At the HSE level, a Nb-on-Hf substitution in monoclinic hafnium(IV) oxide (charge -1, spin 1, about C1 symmetry, nucleus: Nb with 7 O at 2.11 to 2.28 Å, part of the defect and with the most spin) shows a Voronoi spin population of the atom of 1.490 electrons, a s-projected spin magnetization within the atom's PAW sphere of 0.010 electrons, an atomic p spin population ρ_p (PAW sphere) of 0.013 electrons and a d-projected spin magnetization within the atom's PAW sphere of 1.425 electrons.

According to PBEsol on HSE06 geometries, a substitutional Al dopant complexed with the Ni interstitial in Si (elemental silicon) (charge 0, spin 1/2, about Cs symmetry, nucleus: Ni with 5 Si at 2.31 to 2.38 Å and 1 Al at 2.36 Å, part of the defect and with the most spin) has a Voronoi spin population of the atom of 0.159 electrons.

At the DD-PBE0 on HSE06 geometries level, an Y-on-Si substitution in β-trisilicon tetranitride (charge 0, spin 1/2, about Cs symmetry, nucleus: Y with 5 N at 2.08 to 2.84 Å, part of the defect, 2.17 Å from the atom with the most spin) shows a Voronoi spin population of the atom of -0.006 electrons.

According to DD-PBE0 on HSE06 geometries, a P-on-Si substitution complexed with the H interstitial in α-quartz silicon(IV) oxide (charge -1, spin 1/2, about C1 symmetry, nucleus: Si with 4 O at 1.59 to 1.63 Å, 2.96 Å from the atom with the most spin) (remark: this charge is never the stable one) has a Voronoi spin population of the atom of 0.001 electrons.

According to HSE, a B-on-C substitution complexed with a N-on-C substitution in 4H-carborundum (4H polytype, charge +1, spin 1/2, on the hexagonal site of C and the quasi-cubic site of C, about C1 symmetry, nucleus: Si with 3 C at 1.87 to 1.91 Å and 1 B at 1.98 Å, 1.98 Å from the atom with the most spin) has a Voronoi spin population of the atom of 0.053 electrons, a s-projected spin magnetization within the atom's PAW sphere of 0.001 electrons, an atomic p spin population ρ_p (PAW sphere) of 0.029 electrons and a d-projected spin magnetization within the atom's PAW sphere of 0.011 electrons.

According to r2SCAN on HSE06 geometries, a Cr-on-In substitution in bixbyite diindium trioxide (charge +1, spin 1, on the In site with 6 O at a mean 2.19 Å, about C2 symmetry, nucleus: In with 6 O at 2.13 to 2.26 Å, 3.33 Å from the atom with the most spin, mean of 2 alike) has a Voronoi spin population of the atom of 0.006 electrons.

According to r2SCAN on HSE06 geometries, a Cu-on-Si substitution in sinoite (disilicon dinitride oxide) (charge 0, spin 3/2, about C1 symmetry, nucleus: Cu with 1 O at 1.81 Å and 3 N at 1.87 to 1.89 Å, part of the defect and with the most spin) has a Voronoi spin population of the atom of 0.935 electrons.